{"compound": "orthorhombic Pb2CsCl5", "space_group": "Immm, #71", "system": "(1 0 0) facet, thickness t = 10.8 Å", "method": "HSEsol", "calculated smallest direct gap [eV]": 4.268}
{"compound": "SrScCuSeTe2", "space_group": "Cmcm", "method": "r²SCAN+D3(BJ)-ATM+SOC", "calculated smallest direct gap [eV]": 0.732}
{"compound": "orthorhombic Al2GaB2N5", "space_group": "Imm2, #44", "method": "HSE06 hybrid DFT", "calculated smallest direct gap [eV]": 4.112}
{"compound": "orthorhombic AgLaSrSTe2", "space_group": "Cmcm, #63", "system": "(0 1 0) facet, thickness t = 14.4 Å", "method": "HISS", "calculated smallest direct gap [eV]": 2.007}